Compound & System & Theory & Remark & Result \\
\hline
amorphous indium gallium zinc oxide with an atomic ratio of In:Ga:Zn = 1:3:6 & O atom (bonded to 1 In, 1 Ga and 2 Zn at 1.94 to 2.27 Å), quenched, defect-free, sample ID 5 & LAK on r2SCAN geometries & such values missed their lab check; a learned potential made the glass & ¹⁷O quadrupole coupling C_Q (eQV_zz/h) -2.39 MHz \\
a-InGaO (In:Ga = 1:5) & O atom (bonded to 3 Ga at 1.87 to 1.94 Å), quenched, defect-free, sample ID 5 & LAK on r2SCAN geometries & such values missed their lab check; a learned potential made the glass & ¹⁷O quadrupole coupling C_Q (eQV_zz/h) 6.25 MHz \\
a-InGaO (In:Ga = 2:1) & O atom (bonded to 3 In and 1 Ga; 3.51 Å from the defect) at interstitial H (charge -1; as H on metal; nearest metals Ga at 1.6 Å, In at 2.3 Å, In at 2.9 Å, In at 3.5 Å and In at 3.6 Å) & LAK on r2SCAN geometries & such values missed their lab check; a learned potential made the glass; usually not the lowest form at this charge; includes a lasting rearrangement of the glass; the sign means little, as η is near 1 & ¹⁷O quadrupole coupling C_Q (eQV_zz/h) -2.52 MHz \\
amorphous indium gallium zinc oxide with an atomic ratio of In:Ga:Zn = 4:1:1 & O atom (bonded to 4 In; 3.19 Å from the defect) at interstitial H (charge -1; as H on metal; nearest metals In at 1.8 Å, In at 3.1 Å, In at 3.4 Å, In at 3.5 Å and In at 3.5 Å) & LAK on r2SCAN geometries & such values missed their lab check; a learned potential made the glass; usually not the lowest form at this charge; the sign means little, as η is near 1 & ¹⁷O quadrupole coupling C_Q (eQV_zz/h) 2.49 MHz \\
amorphous indium gallium zinc oxide with an atomic ratio of In:Ga:Zn = 2:2:1 & O atom (bonded to 2 In and 1 Zn; to 2 In and 2 Zn without the defect; 1.80 Å from the defect) at interstitial H (charge +1; as a hydroxyl; nearest metals In at 2.7 Å, Zn at 2.9 Å, In at 3.0 Å, Zn at 3.0 Å and In at 3.0 Å) & LAK on r2SCAN geometries & such values missed their lab check; a learned potential made the glass; includes a lasting rearrangement of the glass & ¹⁷O quadrupole coupling C_Q (eQV_zz/h) 3.45 MHz \\
amorphous indium gallium zinc oxide with an atomic ratio of In:Ga:Zn = 1:4:1 & O atom (bonded to 3 Ga; 3.26 Å from the defect) at an O vacancy (charge 0; the missing O was bonded to 1 In, 1 Ga and 1 Zn; nearest metals Ga at 1.5 Å, In at 1.8 Å, Zn at 2.5 Å, Ga at 3.3 Å and Ga at 3.5 Å) & r²SCAN & such values missed their lab check; a learned potential made the glass & ¹⁷O quadrupole coupling C_Q (eQV_zz/h) 4.21 MHz; quadrupolar asymmetry parameter η$_Q$ 0.27 \\
a-InZnO (In:Zn = 1:3) & O atom (bonded to 4 Zn; 3.03 Å from the defect) at an O vacancy holding one H (charge +1; as H on metal; the missing O was bonded to 1 In and 3 Zn; nearest metals Zn at 2.0 Å, Zn at 2.1 Å, In at 2.4 Å, Zn at 2.8 Å and Zn at 3.4 Å) & HSE06 on r2SCAN geometries & such values missed their lab check; a learned potential made the glass & ¹⁷O quadrupole coupling C_Q (eQV_zz/h) -1.55 MHz \\
amorphous indium gallium zinc oxide with an atomic ratio of In:Ga:Zn = 2:3:1 & O atom (bonded to 1 In, 2 Ga and 1 Zn at 1.84 to 2.45 Å), quenched, defect-free, sample ID 5 & r2SCAN with semicore states & such values missed their lab check; a learned potential made the glass & ¹⁷O quadrupole coupling C_Q (eQV_zz/h) 2.98 MHz \\
amorphous indium gallium zinc oxide with an atomic ratio of In:Ga:Zn = 2:1:3 & O atom (bonded to 2 In and 2 Zn; 4.00 Å from the defect) at an O vacancy holding one H (charge -1; as H on metal; the missing O was bonded to 2 In, 1 Ga and 1 Zn; nearest metals In at 1.8 Å, In at 2.2 Å, Ga at 2.4 Å, Zn at 2.8 Å and Zn at 3.4 Å) & HSE06 on r2SCAN geometries & such values missed their lab check; a learned potential made the glass; it may ionize in a larger cell; metals trap two of the electrons, and in HSE06 such forms are almost never as stable as charge +1; includes a lasting rearrangement of the glass & ¹⁷O quadrupole coupling C_Q (eQV_zz/h) 3.94 MHz \\
amorphous indium gallium zinc oxide with an atomic ratio of In:Ga:Zn = 1:2:1 & O atom (bonded to 2 In and 2 Zn; 3.72 Å from the defect) at interstitial H (charge +1; as a hydroxyl; nearest metals Ga at 2.4 Å, Ga at 2.5 Å, In at 2.6 Å, Ga at 2.7 Å and In at 3.0 Å) & r²SCAN & such values missed their lab check; a learned potential made the glass; the sign means little, as η is near 1 & ¹⁷O quadrupole coupling C_Q (eQV_zz/h) -1.93 MHz; quadrupolar asymmetry parameter η$_Q$ 0.93 \\
amorphous In-Zn oxide (In:Zn = 1:2) & O atom (bonded to 1 In and 3 Zn; 3.04 Å from the defect) at interstitial H (charge +1; as a hydroxyl; nearest metals Zn at 2.4 Å, Zn at 2.5 Å, Zn at 2.6 Å, In at 2.7 Å and Zn at 3.0 Å) & r²SCAN & such values missed their lab check; a learned potential made the glass & ¹⁷O quadrupole coupling C_Q (eQV_zz/h) -1.87 MHz; quadrupolar asymmetry parameter η$_Q$ 0.83 \\
amorphous In-Ga-Zn oxide (In:Ga:Zn = 3:2:1) & O atom (bonded to 2 In, 1 Ga and 1 Zn; to 1 In, 1 Ga and 1 Zn without the defect; 2.92 Å from the defect) at an O vacancy holding two H (charge 0; as two H on metals; the missing O was bonded to 1 In, 1 Ga and 1 Zn; nearest metals Ga at 1.8 Å, Zn at 1.9 Å, In at 2.2 Å, Ga at 3.2 Å and Ga at 3.5 Å) & r²SCAN & such values missed their lab check; a learned potential made the glass; the sign means little, as η is near 1 & ¹⁷O quadrupole coupling C_Q (eQV_zz/h) 3.47 MHz; quadrupolar asymmetry parameter η$_Q$ 0.92 \\
a-GaZnO (Ga:Zn = 5:1) & O atom (neighbours Ga at 1.87 Å (which has 4 O), Ga at 1.88 Å (4 O), Ga at 1.91 Å (3 O); 2.73 Å from the defect) at interstitial H (charge -1; as H on metal; nearest metals Ga at 1.6 Å, Zn at 2.2 Å, Zn at 2.8 Å, Ga at 2.9 Å and Ga at 3.0 Å) & LAK on r2SCAN geometries & such values missed their lab check; a learned potential made the glass; usually not the lowest form at this charge & ¹⁷O quadrupole coupling C_Q (eQV_zz/h) 5.72 MHz; quadrupolar asymmetry parameter η$_Q$ 0.34 \\
amorphous indium gallium zinc oxide with an atomic ratio of In:Ga:Zn = 5:1:3 & O atom (bonded to 3 In at 2.05 to 2.16 Å), quenched, defect-free, sample ID 6 & r2SCAN with semicore states & such values missed their lab check; a learned potential made the glass & ¹⁷O quadrupole coupling C_Q (eQV_zz/h) 5.61 MHz \\
amorphous In-Ga-Zn oxide (In:Ga:Zn = 1:3:2) & O atom (bonded to 1 In and 2 Ga; 2.43 Å from the defect) at interstitial H (charge -1; as a hydroxyl; nearest metals Ga at 2.4 Å, Ga at 2.7 Å, Ga at 2.7 Å, In at 2.7 Å and In at 2.8 Å) & HSE06 on r2SCAN geometries & such values missed their lab check; a learned potential made the glass; metals trap two of the electrons, and in HSE06 such forms are almost never as stable as charge +1 & ¹⁷O quadrupole coupling C_Q (eQV_zz/h) 4.52 MHz \\
a-InZnO (In:Zn = 5:1) & O atom (bonded to 3 In; to 4 In without the defect; 3.31 Å from the defect) at interstitial H (charge -1; as a hydroxyl; nearest metals Zn at 2.4 Å, In at 2.6 Å, In at 2.9 Å, In at 3.0 Å and In at 3.0 Å) & HSE06 on r2SCAN geometries & such values missed their lab check; a learned potential made the glass; the structure isn't a minimum in HSE06; it may ionize in a larger cell; metals trap two of the electrons, and in HSE06 such forms are almost never as stable as charge +1; includes a lasting rearrangement of the glass & ¹⁷O quadrupole coupling C_Q (eQV_zz/h) 4.11 MHz \\
a-GaZnO (Ga:Zn = 1:1) & O atom (bonded to 2 Ga and 1 Zn at 1.83 to 1.95 Å), quenched, defect-free, sample ID 5 & LAK on r2SCAN geometries & such values missed their lab check; a learned potential made the glass & ¹⁷O quadrupole coupling C_Q (eQV_zz/h) 5.32 MHz \\
a-InGaO (In:Ga = 1:2) & O atom (bonded to 1 In and 2 Ga at 1.82 to 2.22 Å), quenched, defect-free, sample ID 6 & LAK on r2SCAN geometries & such values missed their lab check; a learned potential made the glass & ¹⁷O quadrupole coupling C_Q (eQV_zz/h) 4.64 MHz \\
amorphous Ga$_2$O$_3$ & O atom (neighbours Ga at 1.83 Å (which has 5 O), Ga at 1.92 Å (5 O), Ga at 1.96 Å (5 O); 2.17 Å from the defect) at an O vacancy holding one H (charge +1; as H on metal; the missing O was bonded to 3 Ga; nearest metals Ga at 1.6 Å, Ga at 2.8 Å, Ga at 3.0 Å, Ga at 3.1 Å and Ga at 3.3 Å) & LAK on r2SCAN geometries & such values missed their lab check; a learned potential made the glass & ¹⁷O quadrupole coupling C_Q (eQV_zz/h) 2.31 MHz; quadrupolar asymmetry parameter η$_Q$ 0.89 \\
amorphous indium gallium zinc oxide with an atomic ratio of In:Ga:Zn = 3:1:1 & O atom (bonded to 3 In; 2.60 Å from the defect) at an O vacancy (charge +2; the missing O was bonded to 1 In and 2 Ga; nearest metals Ga at 2.1 Å, Ga at 2.2 Å, In at 2.8 Å, In at 3.4 Å and In at 3.5 Å) & HSE06 on r2SCAN geometries & such values missed their lab check; a learned potential made the glass & ¹⁷O quadrupole coupling C_Q (eQV_zz/h) 5.19 MHz \\
a-InZnO (In:Zn = 2:1) & O atom (bonded to 3 In and 1 Zn at 2.00 to 2.28 Å), quenched, defect-free, sample ID 6 & r2SCAN with semicore states & such values missed their lab check; a learned potential made the glass & ¹⁷O quadrupole coupling C_Q (eQV_zz/h) 2.31 MHz \\
amorphous indium gallium zinc oxide with an atomic ratio of In:Ga:Zn = 1:1:4 & O atom (bonded to 2 In and 2 Zn; 2.79 Å from the defect) at an O vacancy with one H 3.6 Å away (charge -1; as H on metal; the missing O was bonded to 2 In and 2 Zn; the metals nearest to the vacant site are In at 1.8 Å, In at 2.1 Å, Zn at 2.3 Å, Zn at 2.4 Å and In at 3.5 Å) & HSE06 on r2SCAN geometries & such values missed their lab check; a learned potential made the glass; it may ionize in a larger cell; metals trap two of the electrons, and in HSE06 such forms are almost never as stable as charge +1; the sign means little, as η is near 1 & ¹⁷O quadrupole coupling C_Q (eQV_zz/h) 3.69 MHz \\
a-GaZnO (Ga:Zn = 1:2) & O atom (bonded to 1 Ga and 3 Zn; to 1 Ga and 2 Zn without the defect; 2.79 Å from the defect) at interstitial H (charge -1; as a hydroxyl; nearest metals Zn at 2.2 Å, Zn at 2.4 Å, Zn at 2.5 Å, Zn at 2.6 Å and Zn at 2.7 Å) & LAK on r2SCAN geometries & such values missed their lab check; a learned potential made the glass; metals trap two of the electrons, and in HSE06 such forms are almost never as stable as charge +1; includes a lasting rearrangement of the glass & ¹⁷O quadrupole coupling C_Q (eQV_zz/h) -3.11 MHz \\
amorphous indium gallium zinc oxide with an atomic ratio of In:Ga:Zn = 5:1:6 & O atom (bonded to 1 In and 2 Zn; 3.41 Å from the defect) at an O vacancy holding one H (charge +1; as H on metal; the missing O was bonded to 2 In and 2 Zn; nearest metals Zn at 2.0 Å, In at 2.1 Å, In at 2.1 Å, Ga at 3.7 Å and Ga at 3.7 Å) & r²SCAN & such values missed their lab check; a learned potential made the glass; includes a lasting rearrangement of the glass & ¹⁷O quadrupole coupling C_Q (eQV_zz/h) 3.06 MHz; quadrupolar asymmetry parameter η$_Q$ 0.78 \\
a-InZnO (In:Zn = 1:1) & O atom (bonded to 2 In and 2 Zn; 3.73 Å from the defect) at interstitial H (charge -1; as a hydroxyl; nearest metals Zn at 2.3 Å, Zn at 2.5 Å, In at 2.8 Å, Zn at 3.3 Å and In at 3.3 Å) & LAK on r2SCAN geometries & such values missed their lab check; a learned potential made the glass; it may ionize in a larger cell; metals trap two of the electrons, and in HSE06 such forms are almost never as stable as charge +1 & ¹⁷O quadrupole coupling C_Q (eQV_zz/h) -2.85 MHz \\
a-InZnO (In:Zn = 1:5) & O atom (bonded to 4 Zn; 3.93 Å from the defect) at interstitial H (charge -1; as a hydroxyl; nearest metals Zn at 2.4 Å, Zn at 2.4 Å, Zn at 2.6 Å, Zn at 2.8 Å and In at 2.9 Å) & LAK on r2SCAN geometries & such values missed their lab check; a learned potential made the glass; it may ionize in a larger cell; metals trap two of the electrons, and in HSE06 such forms are almost never as stable as charge +1 & ¹⁷O quadrupole coupling C_Q (eQV_zz/h) 4.79 MHz \\
amorphous In-Ga-Zn oxide (In:Ga:Zn = 10:1:1) & O atom (bonded to 2 In and 2 Zn; 2.45 Å from the defect) at an O vacancy holding one H (charge -1; as H on metal; the missing O was bonded to 4 In; nearest metals In at 2.0 Å, In at 2.0 Å, In at 2.5 Å, In at 2.5 Å and Zn at 3.4 Å) & HSE06 on r2SCAN geometries & such values missed their lab check; a learned potential made the glass; it may ionize in a larger cell; metals trap two of the electrons, and in HSE06 such forms are almost never as stable as charge +1 & ¹⁷O quadrupole coupling C_Q (eQV_zz/h) -2.14 MHz \\
a-InGaO (In:Ga = 1:1) & O atom (bonded to 1 In and 2 Ga at 1.87 to 2.12 Å), quenched, defect-free, sample ID 7 & r2SCAN with semicore states & such values missed their lab check; a learned potential made the glass & ¹⁷O quadrupole coupling C_Q (eQV_zz/h) 4.01 MHz \\
amorphous indium gallium zinc oxide with an atomic ratio of In:Ga:Zn = 2:1:2 & O atom (bonded to 1 In and 2 Zn at 1.92 to 2.05 Å), quenched, defect-free, sample ID 7 & LAK on r2SCAN geometries & such values missed their lab check; a learned potential made the glass & ¹⁷O quadrupole coupling C_Q (eQV_zz/h) 4.80 MHz \\
a-InGaZnO$_4$ (cooling rate 3 K/ps) & O atom (bonded to 2 In and 2 Zn; 3.15 Å from the defect) at an O vacancy (charge +2; the missing O was bonded to 1 In and 1 Ga; nearest metals In at 2.3 Å, Zn at 2.9 Å, Ga at 3.1 Å, In at 3.2 Å and In at 3.3 Å) & LAK on r2SCAN geometries & such values missed their lab check; a learned potential made the glass; includes a lasting rearrangement of the glass & ¹⁷O quadrupole coupling C_Q (eQV_zz/h) -2.33 MHz \\